DFT results

Calculations on the reaction Ru(cymene)(chd·H)* + H2 → RuH(cymene)(chd·H)* + H* (with that H on an atom that held the fragment) on methylated amorphous SiO2 (a model of SiOCH), with 2.8 Si-CH3 and 1.4 OH per nm², carrying the product of O-H* + Ru(cymene)(chd) → O-Ru(cymene)(chd·H)* (cell footprint 1.45 nm², gas pressure set to 10 Pa) with transition-state theory on r²SCAN+rVV10 (remark: not checked against measurements; a by-product's leaving isn't counted; a lower path may exist; a product has no bond to the surface, and might desorb; one patch of a glass that a learned potential made; other bonds change too; the product can fall back, so it assumes a further step that takes 1 s; the slab may have a lower form; with estimated vibrations) yield a lg(r_net / s⁻¹) per site, competing pathways excluded, T = 150 °C of -9.4, a lg(r_net / s⁻¹) per site, competing pathways excluded, T = 250 °C of -6.9, a lg(r_net / s⁻¹) per site, competing pathways excluded, T = 350 °C of -6.4 and a lg(r_net / s⁻¹) per site, competing pathways excluded, T = 450 °C of -6.9.

Calculations on the reaction Ru(EtCp)2 → Ru(EtCp)* + EtCp* (Ru(EtCp)2 = bis(ethylcyclopentadienyl)ruthenium) at a full inhibitor layer of 3-hexyne (bound by hexyne → C6H9* + ½ H2; 3.4 per nm²) on bare W(110) surface (cell footprint 1.48 nm², gas pressure set to 10 Pa) with transition-state theory on rev-vdW-DF2//r²SCAN+rVV10 (remark: not checked against measurements; from a constrained structure, not a true saddle; its electronic state is in doubt; the final products' energy is unknown; with estimated vibrations) yield a lg(r_net / s⁻¹) per site, competing pathways excluded, T = 150 °C of -99.5, a lg(r_net / s⁻¹) per site, competing pathways excluded, T = 250 °C of -80.9 and a lg(r_net / s⁻¹) per site, competing pathways excluded, T = 350 °C of -68.1.

Calculations on the reaction Ru(tmm)(CO)3 → C7H5O3Ru* + H* (by C-H scission; Ru(tmm)(CO)3 = tricarbonyl(trimethylenemethane)ruthenium) at a full inhibitor layer of butanethiol (bound by BuSH → C4H9S* + ½ H2; 5.7 per nm²) on bare Ru(0001) surface (cell footprint 1.57 nm², gas pressure set to 10 Pa) with transition-state theory on r²SCAN+rVV10 (remark: not checked against measurements; from a constrained structure, not a true saddle; the final products' energy is unknown; the inhibitors move aside, over an unknown barrier; with estimated vibrations) yield a lg(r_net / s⁻¹) per site, competing pathways excluded, T = 150 °C of -52.9, a lg(r_net / s⁻¹) per site, competing pathways excluded, T = 250 °C of -43.0 and a lg(r_net / s⁻¹) per site, competing pathways excluded, T = 350 °C of -36.3.

Calculations on the reaction O-H* + HfCl4 → O-HfCl3* + HCl at a full inhibitor layer of 3-hexyne (bound by hexyne + H* → C6H11*; 2.5 per nm²), less one molecule per cell, on non-crystalline HfO2 with 6.7 surface OH groups per square nanometer (cell footprint 1.19 nm², gas pressure set to 10 Pa) with transition-state theory on ωB97M-V//r²SCAN+rVV10 (remark: not checked against measurements; one patch of a glass that a learned potential made; with estimated vibrations) yield a lg(r_net / s⁻¹) per site, competing pathways excluded, T = 150 °C of 4.1, a lg(r_net / s⁻¹) per site, competing pathways excluded, T = 250 °C of 4.1 and a lg(r_net / s⁻¹) per site, competing pathways excluded, T = 350 °C of 4.1.

With transition-state theory on optB88-vdW//r²SCAN+rVV10, we obtain for the reaction N-H* + LaCp3 → N-La(C5H5)2* + CpH (LaCp3 = tris(cyclopentadienyl)lanthanum) on amorphous Si3N4 with 4.3 NH2 and 4.3 NH per nm² (1.16 nm² cell, gas at 10 Pa) (remark: r2SCAN+rVV10 missed its lab check on sticking probabilities; crowded by its periodic images; its edge-sharing tetrahedra may be unusually reactive; one patch of a glass that a learned potential made; the slab has a lower form) a lg(r_net / s⁻¹) per site, competing pathways excluded, T = 150 °C of 3.4, a lg(r_net / s⁻¹) per site, competing pathways excluded, T = 250 °C of 4.1, a lg(r_net / s⁻¹) per site, competing pathways excluded, T = 350 °C of 4.0 and a lg(r_net / s⁻¹) per site, competing pathways excluded, T = 450 °C of 3.8.

With transition-state theory on rev-vdW-DF2//r²SCAN+rVV10, we obtain for the reaction [C5HF6O2]* + Hf(NMe2)4 → NMe2* + [C5HF6O2]Hf(NMe2)3* (Hf(NMe2)4 = tetrakis(dimethylamido)hafnium) at a full inhibitor layer of hexafluoroacetylacetone (enol) (bound by Hhfac → C5HO2F6* + ½ H2; 2.7 per nm²), less one molecule per cell, on bare Cu(111) surface (cell footprint 1.48 nm², gas pressure set to 10 Pa) (remark: not checked against measurements; the product can fall back, so it assumes a further step that takes 1 s; with estimated vibrations) a lg(r_net / s⁻¹) per site, competing pathways excluded, T = 150 °C of -9.7, a lg(r_net / s⁻¹) per site, competing pathways excluded, T = 250 °C of -11.4 and a lg(r_net / s⁻¹) per site, competing pathways excluded, T = 350 °C of -12.5.

With transition-state theory on rev-vdW-DF2//r²SCAN+rVV10, we obtain for the reaction [C6H5N]H* + MoCp2H2 → [C6H5N]MoH(C5H5)2* + H2 (MoCp2H2 = bis(cyclopentadienyl)dihydridomolybdenum) at a full inhibitor layer of aniline (bound by aniline + OH* → C6H6N* + H2O; 4.5 per nm²) on non-crystalline Al2O3 with 7.2 surface OH groups per square nanometer (cell footprint 1.11 nm², gas pressure set to 10 Pa) (remark: not checked against measurements; from a constrained structure, not a true saddle; one patch of a glass that a learned potential made; the final products' energy is unknown; the slab has a lower form; with estimated vibrations) a lg(r_net / s⁻¹) per site, competing pathways excluded, T = 150 °C of -71.7, a lg(r_net / s⁻¹) per site, competing pathways excluded, T = 250 °C of -58.2 and a lg(r_net / s⁻¹) per site, competing pathways excluded, T = 350 °C of -49.0.

With transition-state theory on r²SCAN+rVV10, we obtain for the reaction [C8H10N]* + Ru(EtCp)2 → EtCp* + [C8H10N]Ru(EtCp)* (Ru(EtCp)2 = bis(ethylcyclopentadienyl)ruthenium) at a full inhibitor layer of N,N-dimethylaniline (bound by PhNMe2 → C8H10N* + ½ H2; 2.2 per nm²) on clean TiN(100) surface (cell footprint 1.78 nm², gas pressure set to 10 Pa) (remark: not checked against measurements; from a constrained structure, not a true saddle; its electronic state is in doubt; the final products' energy is unknown; with estimated vibrations) a lg(r_net / s⁻¹) per site, competing pathways excluded, T = 150 °C of -75.3, a lg(r_net / s⁻¹) per site, competing pathways excluded, T = 250 °C of -61.1 and a lg(r_net / s⁻¹) per site, competing pathways excluded, T = 350 °C of -51.4.

With transition-state theory on rev-vdW-DF2//r²SCAN+rVV10, we obtain for the reaction O-H* + Ru(EtCp)(NC4H4) → O-Ru(EtCp)* + pyrrole (Ru(EtCp)(NC4H4) = (ethylcyclopentadienyl)(pyrrolyl)ruthenium) on Cu2O(100) with 5.6 bridging OH per nm² (a model of copper's native oxide) (1.43 nm² cell, gas at 10 Pa) (remark: this method missed its lab check on sticking probabilities; a higher saddle may lie on the way) a lg(r_net / s⁻¹) per site, competing pathways excluded, T = 150 °C of -5.9, a lg(r_net / s⁻¹) per site, competing pathways excluded, T = 250 °C of -5.1, a lg(r_net / s⁻¹) per site, competing pathways excluded, T = 350 °C of -4.5 and a lg(r_net / s⁻¹) per site, competing pathways excluded, T = 450 °C of -4.0.

With transition-state theory on rev-vdW-DF2//r²SCAN+rVV10, we obtain for the reaction EtSH → C2H5S* + H* (EtSH = ethanethiol) on bare Mo(110) surface (cell footprint 1.12 nm², gas pressure set to 10 Pa) (remark: this method missed its lab check on sticking probabilities; an upper limit; no saddle was found) a lg(r_net / s⁻¹) per site, competing pathways excluded, T = 150 °C of 4.5, a lg(r_net / s⁻¹) per site, competing pathways excluded, T = 250 °C of 4.5, a lg(r_net / s⁻¹) per site, competing pathways excluded, T = 350 °C of 4.4 and a lg(r_net / s⁻¹) per site, competing pathways excluded, T = 450 °C of 4.4.